Crystal & System & Method & Remark & Φ_(surface+adsorbate) [eV] \\
\hline
pristine ruthenium (0001) substrate & intact adsorbed thiophene, surface coverage 0.99 nm⁻² & r²SCAN on r²SCAN+rVV10 geometries & at best metastable, as a reacted form is lower & 4.16 \\
pristine NiAl (110) facet & intact adsorbed hexafluoroacetylacetone (enol), surface coverage 1.08 nm⁻² & r²SCAN on r²SCAN+rVV10 geometries & - & 5.09 \\
pristine copper (111) substrate & adsorbed product of the step SiMe3(NMe2) → SiMe3* + NMe2*, surface coverage 1.14 nm⁻² & r²SCAN on r²SCAN+rVV10 geometries & the product may have lower forms & 3.96 \\
pristine NiSi(010) in the Pnma setting with b as the smallest lattice parameter & reacted Ni(CO)4 (split into C3NiO3 (on Ni and Si) and CO (on Ni)), surface coverage 0.89 nm⁻² & r²SCAN on r²SCAN+rVV10 geometries & the thin slab distorts; the surface is metastable, as it has a lower form; other products may be lower & 5.01 \\
Mo(110) with half a monolayer of O adsorbed at three-fold hollows in a (2×1) pattern & adsorbed product of the step H2O → OH* + H* (H2O dissociates at a bond to H), surface coverage 0.89 nm⁻² & r²SCAN on r²SCAN+rVV10 geometries & the product may have lower forms & 4.84 \\
bare Rh(111) & adsorbed atomic O, coverage 1.01 per nm² & r²SCAN on r²SCAN+rVV10 geometries & - & 5.28 \\
pristine RuAl (110) facet & reacted MoCl5 (split into Cl4Mo (on Al and Ru) and Cl (on Al and Ru)), surface coverage 1.00 nm⁻² & r²SCAN on r²SCAN+rVV10 geometries & other products may be lower & 4.91 \\
clean C54 TiSi2(001) surface & intact adsorbed acetic acid, surface coverage 0.64 nm⁻² & r²SCAN on r²SCAN+rVV10 geometries & the thin slab distorts; the surface is metastable, as it has a lower form & 3.47 \\